Computed values

[vdW-DF2] Lu (space group P6₃/mmc), uniaxially strained by +1.5% along [112̄0]: lowest optical phonon at the zone centre (negative if imaginary) = 68.25 cm⁻¹
[HSE06] CaSnC₂O₆ (space group R3̄), biaxially strained by +1.5% in the (0001) plane: computed smallest direct gap = 4.946 eV, energy relative to the unstrained cell = 1.813 meV/atom, mean in-plane stress, positive in tension = 1.629 GPa